Calculated properties

baddeleyite-type NbNO in P2₁/c by DFT-PBEsol → E_form -1.90 eV/atom
tetragonal BaCaCu in I4mm by DFT (r2SCAN) → E_form 0.05 eV/atom
rhombohedral CaCu in R3̄m by MS1 (remark: doubtful: it includes the strain energy of another functional's geometry) → E_form -0.10 eV/atom
Sr2CdPbS4 in P2/m by PET-OMAD-S (machine-learned potential) → E_form -1.33 eV/atom
La4Pd2Zn3Ag3 in Fmm2 by DFT (r2SCAN) → E_form -0.51 eV/atom
trigonal In₂AlP₂As in P3m1 by DFT-PBEsol → E_form -0.29 eV/atom
Ba3In2As3P in C2 by DFT (LDA) (remark: doubtful: it includes the strain energy of another functional's geometry) → E_form -0.85 eV/atom
tetragonal Rh₂MnAl in P4/mmm by DFT-PBEsol → E_form -0.63 eV/atom
YGaOSe2 in P4/nmm by DFT (r2SCAN) → E_form -1.96 eV/atom
V2C in P-31m by r2SCAN+SOC → E_form -0.60 eV/atom [expt.: V2C (phase not stated): formation enthalpy = -147.5 kJ/mol (298 K)]
tetragonal MgAg₂SiS₄ in P4̄2m by DFT (r2SCAN) → E_form -0.77 eV/atom
orthorhombic CdHg₂SSe₂ in Cmc2₁ by TM (remark: doubtful: it includes the strain energy of another functional's geometry) → E_form -0.26 eV/atom
TaIrGe in P-62m by hybrid DFT (HSE06) (remark: doubtful: it includes the strain energy of another functional's geometry) → E_form -0.52 eV/atom
tetragonal Hg₂GeSiBi₄ in I4̄ by MACE-MPA-0 (machine-learned potential) → E_form 0.23 eV/atom
tetragonal Cs₂Li₂SeTe in P4mm by MS-PBEl → E_form -1.15 eV/atom
orthorhombic MgBeC₄ in Cmmm by DFT (LDA) (remark: doubtful: it includes the strain energy of another functional's geometry) → E_form 0.72 eV/atom
orthorhombic VWO₅ in Amm2 by SCAN (remark: doubtful: it includes the strain energy of another functional's geometry) → E_form -2.34 eV/atom
Sr2Zn4AlInSi2 in C2 by DFT (LDA) (remark: doubtful: it includes the strain energy of another functional's geometry) → E_form -0.34 eV/atom
MgTaRh2 in P4/mmm by optB86b-vdW (remark: doubtful: it includes the strain energy of another functional's geometry) → E_form -0.54 eV/atom
orthorhombic In₄AlP₄Sb in Imm2 by DFT (r2SCAN) → E_form -0.37 eV/atom
orthorhombic Sc₃CuGa₂AlGe₂ in Amm2 by r2SCAN+SOC → E_form -0.67 eV/atom
tetragonal RuCoNiAl₃ in P4mm by LAK (remark: doubtful: it includes the strain energy of another functional's geometry) → E_form -0.61 eV/atom
Al4P2AsSb in I-42m by DFT (r2SCAN) → E_form -0.55 eV/atom
orthorhombic NbVAu₈ in Cmmm by SCAN+rVV10 → E_form -0.16 eV/atom
orthorhombic Ti₄ZnCoN₂ in Amm2 by DFT (LDA) (remark: doubtful: it includes the strain energy of another functional's geometry) → E_form -1.27 eV/atom
In2Br4ICl in Cm by rVV10 → E_form -1.08 eV/atom
cubic MnAlTe in F4̄3m by TM (remark: not the ground state) → E_form 0.54 eV/atom
rhombohedral Ti₂VMo₂ in R3̄m by MS0 (remark: doubtful: it includes the strain energy of another functional's geometry) → E_form -0.07 eV/atom
InAl4N2As3 in I-4m2 by rVV10 → E_form -0.43 eV/atom
orthorhombic Mn₄InAl in Cmmm by r2SCAN+rVV10 (remark: doubtful: the reference from which the result counts may be unsound) → E_form 0.28 eV/atom
tetragonal CaCd₄Zn₂ in I4/mmm by hybrid DFT (HSE06) → E_form -0.14 eV/atom
orthorhombic Na₃AlP₂ in Ibam by PET-OMAD-S (machine-learned potential) → E_form -0.50 eV/atom